Compound  Symmetry  Case  Theory  Remark  Result
elemental silicon  -  Ni$_{Si}$, charge -2, spin 1, about C3v symmetry, nucleus: Si with 4 Si at 2.34 to 2.36 Å, 3.95 Å from the atom with the most spin, mean of 3 alike  r2SCAN on HSE06 geometries  -  Voronoi spin population of the atom 0.003 electrons
m-hafnium(IV) oxide  -  v$_{O}$–v$_{Hf}$ complex, charge -3, spin 1/2, on the O site with 3 Hf at a mean 2.08 Å, about C1 symmetry, nucleus: Hf with 6 O at 2.04 to 2.24 Å, 3.38 Å from the atom with the most spin  PBEsol on HSE06 geometries  -  Voronoi spin population of the atom 0.273 electrons
4H-SiC  P63mc  N on C's site next to a vacancy of Si, 4H polytype, charge -1, spin 1, on the hexagonal site of C and the quasi-cubic site of Si, about Cs symmetry, nucleus: Si with 4 C at 1.82 to 1.92 Å, 3.67 Å from the atom with the most spin  PBEsol on HSE06 geometries  -  Voronoi spin population of the atom 0.008 electrons
alpha-quartz silicon(IV) oxide  P3$_2$21, No. 154  F$_{i}$–As$_{Si}$ complex, charge +1, spin 1/2, about C1 symmetry, nucleus: F with 1 O at 1.93 Å, part of the defect and with the most spin  HSE06  -  Voronoi spin population of the atom 0.535 electrons; site-projected net spin of s character (PAW sphere) 0.008 electrons; p-orbital spin population in the atom's PAW sphere 0.505 electrons
beta-Si3N4  P63/m  interstitial Si, charge -3, spin 1/2, about C3h symmetry, nucleus: Si with 4 N at 1.81 to 1.94 Å and 1 Si at 2.34 Å, 2.34 Å from the atom with the most spin, mean of 3 alike  HSE06  -  Voronoi spin population of the atom -0.005 electrons; site-projected net spin of s character (PAW sphere) -0.003 electrons; p-orbital spin population in the atom's PAW sphere -0.007 electrons
zinc-blende Si$_{0.5}$Ge$_{0.5}$  -  Si$_{i}$, an ordered alloy, charge -1, spin 1/2, about C1 symmetry, nucleus: Si with 4 Ge at 2.38 to 2.40 Å, 5.17 Å from the atom with the most spin, the higher in isotropic coupling's size of 2 such  r2SCAN on HSE06 geometries  the state is in doubt; probably depends on the cell's size  Voronoi spin population of the atom 0.013 electrons